First-principles data

[rev-vdW-DF2] single Ti adatom on bare TiN(111), ending in Ti: d_min(adatom–Ti) at the lowest-energy adsorption site = 2.67 Å, zad − z_top(clean) at the lowest-energy site = 2.04 Å, Bader charge at the lowest-energy site = -0.06 e, absolute Hirshfeld spin moment of the adatom at its most stable site = 1.63 Bohr magnetons